DFT results

crystal, system, functional, remark, "infrared intensity I_⊥ (per cell, field perpendicular to the surface plane) [km/mol]"
Q³ α-cristobalite SiO2(101) surface (4.9 SiOH nm⁻²), "band of the Si-O stretch of OH bonded to Si (mixed with the bend of OH bonded to Si; motion of the slab's own bonds; 5 modes per cell) at the reacting site before the step O-H* + BCl3 → O-BCl2* + HCl, supercell cross-section 1.6 nm²", r2SCAN+rVV10, not checked against measurements, 370